| Compound | Symmetry | Functional | Remark | Result | experimental value |
|---|---|---|---|---|---|
| triclinic Ag2ZnSnSe2S2 | P1 | HSE06 hybrid DFT | - | theoretical smallest valence-to-conduction band separation at the same k-point 1.33 eV; theoretical E_g (with SOC) 1.31 eV | - |
| xenotime-type DyAsO4 | - | HSE06 hybrid DFT | 4f levels left out | theoretical smallest valence-to-conduction band separation at the same k-point 6.08 eV | - |
| orthorhombic Sc2TeS2 | Immm | HSE06 hybrid DFT | - | theoretical smallest valence-to-conduction band separation at the same k-point 2.19 eV; theoretical E_g (with SOC) 1.56 eV; mass density 3.72 g/cm^3; ΔE vs. competing phases 26 meV atom⁻¹ | - |
| cubic AgBi5S8 | F-43m | HSE06 hybrid DFT | - | theoretical smallest valence-to-conduction band separation at the same k-point 2.22 eV; theoretical E_g (with SOC) 1.48 eV | - |
| rhombohedral AlGeSe | R-3m | HSE06 hybrid DFT | - | theoretical smallest valence-to-conduction band separation at the same k-point 1.41 eV; theoretical E_g (with SOC) 1.30 eV | - |
| monoclinic ordered Mg0.2Hg0.4Cd0.4Te | C2 | r2SCAN meta-GGA | - | theoretical smallest valence-to-conduction band separation at the same k-point 0.84 eV | - |
| monoclinic CdC5N4H5Cl3 | P21/c | HSE06 hybrid DFT | - | theoretical smallest valence-to-conduction band separation at the same k-point 4.31 eV | - |
| monoclinic Ga2Te3 | Cc | HSE06 hybrid DFT | - | theoretical smallest valence-to-conduction band separation at the same k-point 1.58 eV; theoretical E_g (with SOC) 1.16 eV | Ga2Te3 (sphalerite type, F-43m): band gap = 1.1 eV |
| pyrochlore Mn2In2O7 | - | HSE06 hybrid DFT | - | theoretical smallest valence-to-conduction band separation at the same k-point 3.15 eV; mass density 6.59 g/cm^3; ΔE vs. competing phases -9 meV atom⁻¹ | - |
| monoclinic Zn2TiO4 | C2/m | HSE06 hybrid DFT | - | theoretical smallest valence-to-conduction band separation at the same k-point 4.02 eV; mass density 4.95 g/cm^3; ΔE vs. competing phases 79 meV atom⁻¹ | Zn2TiO4 (cubic inverse spinel, Fd-3m): optical gap = 3.44 eV (direct Tauc plot, phase assigned within multiphase powder, diffuse reflectance Tauc plot); Zn2TiO4 (spinel, Fd-3m): density = 5.12 g/cm³ |
| La11CuIn8Ga12O48 | P1 | r²SCANh | - | theoretical smallest valence-to-conduction band separation at the same k-point 1.63 eV; mass density 6.33 g/cm^3; ΔE vs. competing phases 29 meV atom⁻¹ | - |
| monoclinic CsAs3O8 | C2/c | HSE06 hybrid DFT | - | theoretical smallest valence-to-conduction band separation at the same k-point 4.70 eV; theoretical E_g (with SOC) 4.70 eV | - |
| rhombohedral Cu3TaTeSe3 | R3m | HSE06+D3 | - | theoretical smallest valence-to-conduction band separation at the same k-point 2.71 eV; theoretical E_g (with SOC) 1.99 eV; mass density 6.84 g/cm^3; ΔE vs. competing phases 17 meV atom⁻¹ | - |
| monoclinic Li2MgSiO4 | Pc | HSE06 hybrid DFT | - | theoretical smallest valence-to-conduction band separation at the same k-point 7.10 eV | - |
| orthorhombic Sr3Hf2O7 | Ccce | HSE06 hybrid DFT | - | theoretical smallest valence-to-conduction band separation at the same k-point 5.73 eV | - |
| Kurrol's salt (NaPO3) | P21/c | HSE06 hybrid DFT | - | theoretical smallest valence-to-conduction band separation at the same k-point 7.15 eV | - |